Computed values

| Compound | Space group | System | Method | Remark | Result | observed |
|---|---|---|---|---|---|---|
| BiScS3 | Pnma | temperature: 300 | Boltzmann equation in r2SCAN+rVV10 | - | BTE-calculated mean phonon thermal conductivity κ$_{ph}$ at 300 K using the r²SCAN functional 2.85 W/(m K); smallest principal value of the lattice thermal conductivity tensor at 300 K from the Boltzmann transport equation with r²SCAN 1.33 W/(m K); anisotropy factor κ$_{lat}$(max)/κ$_{lat}$(min) at T = 300 K from the BTE with the r2SCAN meta-GGA 4.20; average phonon broadening relative to mode frequency at 300 K from the BTE with the r2SCAN functional 1.92 %; fraction of the phonon thermal conductivity carried by interband tunneling at 300 K (r2SCAN BTE) 7.23 % | - |
| BeGeSbP | Cc | temperature: 300, grain: 2 | Boltzmann equation in r2SCAN | - | BTE-calculated mean phonon thermal conductivity κ$_{ph}$ at 300 K using the r²SCAN functional 31.75 W/(m K); smallest principal value of the lattice thermal conductivity tensor at 300 K from the Boltzmann transport equation with r²SCAN 30.54 W/(m K); anisotropy factor κ$_{lat}$(max)/κ$_{lat}$(min) at T = 300 K from the BTE with the r2SCAN meta-GGA 1.11; average phonon broadening relative to mode frequency at 300 K from the BTE with the r2SCAN functional 0.37 %; fraction of the phonon thermal conductivity carried by interband tunneling at 300 K (r2SCAN BTE) 0.08 %; direction-averaged κ$_L$ (r2SCAN, phonon BTE, 300 K, grain size 2 nm) 0.720 W/(m K) | - |
| triclinic Gd$_5$Te$_7$ | #2 | temperature: 300 | Boltzmann equation in r2SCAN | without scattering by electrons or spins; metallic, and in good metals electrons carry most of the heat; the lattice part leaves out scattering by electrons, so may be too high | BTE-calculated mean phonon thermal conductivity κ$_{ph}$ at 300 K using the r²SCAN functional 2.45 W/(m K); lattice thermal conductivity along the least conductive direction at 300 K (r2SCAN) 1.88 W/(m K); r2SCAN anisotropy ratio (max/min) of the lattice thermal conductivity κ$_L$ at 300 K 1.54 | - |
| monoclinic Si$_2$Te | #13 | temperature: 300 | Boltzmann equation in r2SCAN+rVV10 | without scattering by electrons | BTE-calculated mean phonon thermal conductivity κ$_{ph}$ at 300 K using the r²SCAN functional 7.68 W/(m K); smallest principal value of the lattice thermal conductivity tensor at 300 K from r²SCAN with van der Waals interactions 1.08 W/(m K); anisotropy factor κ$_{lat}$(max)/κ$_{lat}$(min) at T = 300 K from the BTE with the r2SCAN meta-GGA 14.27 | - |
| CaBeO2 | P3121 | temperature: 300, grain: 1 | Boltzmann equation in r2SCAN | - | BTE-calculated mean phonon thermal conductivity κ$_{ph}$ at 300 K using the r²SCAN functional 9.35 W/(m K); smallest principal value of the lattice thermal conductivity tensor at 300 K from the Boltzmann transport equation with r²SCAN 8.75 W/(m K); anisotropy factor κ$_{lat}$(max)/κ$_{lat}$(min) at T = 300 K from the BTE with the r2SCAN meta-GGA 1.21; average phonon broadening relative to mode frequency at 300 K from the BTE with the r2SCAN functional 1.66 %; fraction of the phonon thermal conductivity carried by interband tunneling at 300 K (r2SCAN BTE) 5.08 %; direction-averaged κ$_L$ (r2SCAN, phonon BTE, 300 K, grain size 1 nm) 1.35 W/(m K) | - |
| orthorhombic MgSiN$_2$ | #33 | temperature: 300, grain: 1000 | Boltzmann equation in r2SCAN | - | BTE-calculated mean phonon thermal conductivity κ$_{ph}$ at 300 K using the r²SCAN functional 58.30 W/(m K); smallest principal value of the lattice thermal conductivity tensor at 300 K from the Boltzmann transport equation with r²SCAN 53.60 W/(m K); anisotropy factor κ$_{lat}$(max)/κ$_{lat}$(min) at T = 300 K from the BTE with the r2SCAN meta-GGA 1.14; average phonon broadening relative to mode frequency at 300 K from the BTE with the r2SCAN functional 0.40 %; fraction of the phonon thermal conductivity carried by interband tunneling at 300 K (r2SCAN BTE) 1.00 %; direction-averaged κ$_L$ (r2SCAN, phonon BTE, 300 K, grain size 1000 nm) 43.71 W/(m K) | thermal conductivity 21.9 W/(m K) (ceramic) |
| monoclinic In$_4$Se$_3$S | #8 | temperature: 300 | Boltzmann equation in r2SCAN+rVV10 | - | BTE-calculated mean phonon thermal conductivity κ$_{ph}$ at 300 K using the r²SCAN functional 7.19 W/(m K); smallest principal value of the lattice thermal conductivity tensor at 300 K from the Boltzmann transport equation with r²SCAN 1.48 W/(m K); anisotropy factor κ$_{lat}$(max)/κ$_{lat}$(min) at T = 300 K from the BTE with the r2SCAN meta-GGA 7.24; average phonon broadening relative to mode frequency at 300 K from the BTE with the r2SCAN functional 0.90 %; fraction of the phonon thermal conductivity carried by interband tunneling at 300 K (r2SCAN BTE) 1.00 % | - |
| gamma-Mg$_2$SiO$_4$ | - | temperature: 300, grain: 50 | Boltzmann equation in r2SCAN | - | BTE-calculated mean phonon thermal conductivity κ$_{ph}$ at 300 K using the r²SCAN functional 33.36 W/(m K); smallest principal value of the lattice thermal conductivity tensor at 300 K from the Boltzmann transport equation with r²SCAN 33.36 W/(m K); anisotropy factor κ$_{lat}$(max)/κ$_{lat}$(min) at T = 300 K from the BTE with the r2SCAN meta-GGA 1.00; average phonon broadening relative to mode frequency at 300 K from the BTE with the r2SCAN functional 0.79 %; fraction of the phonon thermal conductivity carried by interband tunneling at 300 K (r2SCAN BTE) 1.96 %; r²SCAN κ$_l$,avg at T = 300 K and grain size d = 50 nm 15.0 W/(m K) | Mg2SiO4 (forsterite, Pnma): thermal conductivity 3.3 W/(m K) (ceramic) |
| orthorhombic YScSe$_3$ | #62 | temperature: 300 | Boltzmann equation in r2SCAN | - | BTE-calculated mean phonon thermal conductivity κ$_{ph}$ at 300 K using the r²SCAN functional 1.73 W/(m K); smallest principal value of the lattice thermal conductivity tensor at 300 K from the Boltzmann transport equation with r²SCAN 1.57 W/(m K); anisotropy factor κ$_{lat}$(max)/κ$_{lat}$(min) at T = 300 K from the BTE with the r2SCAN meta-GGA 1.26; r2SCAN average phonon linewidth-to-frequency ratio at 300 K 2.3 %; fraction of the phonon thermal conductivity carried by interband tunneling at 300 K (r2SCAN BTE) 16.47 % | - |
| orthorhombic Mg$_4$ZnSe$_5$ | #36 | temperature: 300 | Boltzmann equation in r2SCAN+rVV10 | - | BTE-calculated mean phonon thermal conductivity κ$_{ph}$ at 300 K using the r²SCAN functional 11.31 W/(m K); smallest principal value of the lattice thermal conductivity tensor at 300 K from the Boltzmann transport equation with r²SCAN 9.86 W/(m K); anisotropy factor κ$_{lat}$(max)/κ$_{lat}$(min) at T = 300 K from the BTE with the r2SCAN meta-GGA 1.32; average phonon broadening relative to mode frequency at 300 K from the BTE with the r2SCAN functional 0.80 %; fraction of the phonon thermal conductivity carried by interband tunneling at 300 K (r2SCAN BTE) 2.15 % | - |
| monoclinic Cu$_2$CdSiTeSe$_3$ | #8 | temperature: 300, grain: 1 | Boltzmann equation in r2SCAN+rVV10 | - | BTE-calculated mean phonon thermal conductivity κ$_{ph}$ at 300 K using the r²SCAN functional 3.26 W/(m K); smallest principal value of the lattice thermal conductivity tensor at 300 K from the Boltzmann transport equation with r²SCAN 2.94 W/(m K); anisotropy factor κ$_{lat}$(max)/κ$_{lat}$(min) at T = 300 K from the BTE with the r2SCAN meta-GGA 1.18; average phonon broadening relative to mode frequency at 300 K from the BTE with the r2SCAN functional 3.17 %; fraction of the phonon thermal conductivity carried by interband tunneling at 300 K (r2SCAN BTE) 3.24 %; direction-averaged κ$_L$ (r2SCAN, phonon BTE, 300 K, grain size 1 nm) 0.306 W/(m K) | - |
| ilmenite-type MgGeO$_3$ | - | temperature: 300, grain: 20 | Boltzmann equation in r2SCAN+rVV10 | - | BTE-calculated mean phonon thermal conductivity κ$_{ph}$ at 300 K using the r²SCAN functional 18.18 W/(m K); smallest principal value of the lattice thermal conductivity tensor at 300 K from the Boltzmann transport equation with r²SCAN 15.64 W/(m K); anisotropy factor κ$_{lat}$(max)/κ$_{lat}$(min) at T = 300 K from the BTE with the r2SCAN meta-GGA 1.24; average phonon broadening relative to mode frequency at 300 K from the BTE with the r2SCAN functional 1.10 %; fraction of the phonon thermal conductivity carried by interband tunneling at 300 K (r2SCAN BTE) 1.97 %; average lattice thermal conductivity at 300 K for a grain size of 20 nm (r2SCAN+rVV10) 5.841 W/(m K) | - |